## Sc3URe8 in P3m1
DFT-PBEsol results
DOS within ~0.4 eV of E_F: 1.118 states/eV per atom
degree of spin polarisation around E_F: 11.29 %
largest atomic spin magnetic moment: 0.892 Bohr magnetons

## Zr₆AuBi₂ in P31m
hybrid DFT (HSE06) results
DOS within ~0.4 eV of E_F: 0.515 states/eV per atom

## CoSn₄ in I4₁/acd
DFT (r2SCAN) results
DOS within ~0.4 eV of E_F: 0.428 states/eV per atom

## Heusler Co2MnGa in Fm-3m, Ir substituting for Ga, 1 in 8
r²SCAN+rVV10 results
DOS within ~0.4 eV of E_F: 0.728 states/eV per atom
degree of spin polarisation around E_F: 4.83 %
total magnetic moment per cell: 40.79 Bohr magnetons
largest atomic spin magnetic moment: 3.117 Bohr magnetons

## YScCSe in P-3m1
v2-sregTM results
DOS within ~0.4 eV of E_F: 0.093 states/eV per atom

## MgLa₂Zn₃In₄ in P-4m2, neutral antisite zinc on the indium sublattice (Zn(In)) (site 1 of 3), periodic cell with 30 atoms
DFT-PBEsol results
DOS within ~0.4 eV of E_F: 0.376 states/eV per atom

## IrCo₁₄Ni in P4/mmm, neutral cobalt vacancy defect (Vac(Co)) (site 5 of 5), periodic cell with 32 atoms
DFT (r2SCAN) results
DOS within ~0.4 eV of E_F: 0.816 states/eV per atom
degree of spin polarisation around E_F: -65.59 %
total magnetic moment per cell: 53.93 Bohr magnetons
largest atomic spin magnetic moment: 2.041 Bohr magnetons

## Zr₅Sn₃N in P6₃/mcm
hybrid DFT (HSE06) results
DOS within ~0.4 eV of E_F: 0.411 states/eV per atom